According to r²SCAN+rVV10, AgIn3Te4 (space group P-4m2) has a calculated band gap E_g of 0.14 eV.

At the r²SCAN+U level, perovskite RbMnF3 (space group Pm-3m) shows a shear modulus of 33.7 GPa, an elastic modulus of 87.0 GPa, a Poisson coefficient of 0.29, a volumetric mass density of 4.29 g/cm3, a bulk modulus B of 69.2 GPa and a universal anisotropy index A^U of 0.09. In the lab, it shows a shear modulus of 34 GPa (cubic perovskite), a Poisson's ratio of 0.283 (perovskite (cubic), 295 K, Hill average from single-crystal constants, ultrasonic pulse), a density of 4.3 g/cm³ (298 K, X-ray density) and a bulk modulus of 67.5 GPa (adiabatic).

At the r²SCAN level, CaAgCsBr4 (space group No. 11) shows an E_g (r2SCAN, no SOC) of 3.70 eV.

At the r²SCAN+U level, KCoS2O8 (space group No. 2) shows a mean combined spin moment of each Co atom and the polarization it induces of 4 μB.

At the r²SCAN shifted to the HSE06 gap level, magnesium scandium sulfide thiospinel shows an α_dir(589 nm) of 0.00 per μm and an ideal solar conversion efficiency of a 0.5 micron thick PV cell without phonon-assisted absorption of 5.3 %.

According to r²SCAN, Sr4Pd3Ge (space group Pmm2) has an incompressibility of 38 GPa.

At the HSE06 level, AlPSe (space group No. 11) shows a calculated minimum direct band gap of 1.66 eV and a calculated band gap including spin-orbit coupling of 1.59 eV.

According to r²SCAN+rVV10, TlPdNpTe3 (space group P21/m) has a Pd–Te nearest-neighbor distance of 2.65 Å, a Np–Te nearest-neighbor distance of 3.06 Å and a Tl–Te nearest-neighbor distance of 3.38 Å.

At the r²SCAN level, Sr2HfNbO6 (space group Fm-3m) shows a Nb local moment of 0.11 μB.

According to r²SCAN, PaCe4O10 (space group No. 139) has an interband ε_2 at 3 eV of 4.3 and an interband ε_2 at 5 eV of 3.7.

At the r²SCAN level, IrMg6 (space group No. 63) shows an unscreened free-carrier plasma energy ħω_p of 4.75 eV, a smallest principal Drude plasma energy ħω_p of 3.92 eV, a position of the lowest plasmon resonance of 12.07 eV, a plasmonic quality factor −ε_1/ε_2 at 633 nm of 0.69, a solar absorptance at zero transmittance of 28 % and a T_lum (film thickness 10 nm) of 26 %.

At the r²SCAN level, Ga4AuIr3Sr2 (space group No. 115) shows a real part of the dielectric function at 633 nm of -5.0 and an imaginary part of the dielectric constant at a wavelength of 633 nm of 17.

At the r²SCAN level, AgIr3Sr2Sb4 (space group No. 115) shows a Sr 4d contribution to N(E_F) in states per eV per Sr atom of 0.34, an Ir 5d contribution to N(E_F) in states per eV per Ir atom of 0.66, an Ag 4d contribution to N(E_F) in states per eV per Ag atom of 0.094, a Sb 5s contribution to N(E_F) in states per eV per Sb atom of 0.037 and a Sb 5p contribution to N(E_F) in states per eV per Sb atom of 0.38.

At the r²SCAN level, Ba2SrIn3 (space group Cmmm) shows a Sr–In nearest-neighbor distance of 3.45 Å and a Ba–In nearest-neighbor distance of 3.54 Å.

According to r²SCAN, Al3Zr2C4 (space group No. 194) has an interband ε_2 at 3 eV of 4.5 and an interband ε_2 at 5 eV of 11.

At the r²SCAN level, SnV (space group No. 139) shows an incompressibility of 88 GPa.